1. the aqueous oxidation of the Si-Si bond of Si(OSiH3)2(SiH3)-SiH3 (a cluster model of silicon under its native oxide) by H2O2, 3 further explicit waters, etchant at 1 mol/L, multistep oxidation: ωB97M-V/C-PCM//B3LYP-D4 (remark: this method missed its lab check) free energy of activation ΔG_act (25 °C, max. rise from reactants or any prior minimum) 113.1 kJ mol⁻¹, log10 of the reaction rate per bond in 1/s from the Eyring equation at 25 °C with 1 M etchant -7.0